First-principles data

[the study of a defect (r2SCAN+rVV10, along one configuration coordinate)] trigonal ordered Ge0.0625Si0.9375C in P3m1, No. 156, boron incorporated on the carbon sublattice: width of the acceptor-related luminescence band at room temperature = 0.40 eV, defect Huang-Rhys factor S = 3.4
[r2SCAN meta-GGA] trigonal Ni8Ag5ZnIn16 in P3m1, No. 156: modulus of rigidity (G) = 43 GPa, Young's modulus = 112 GPa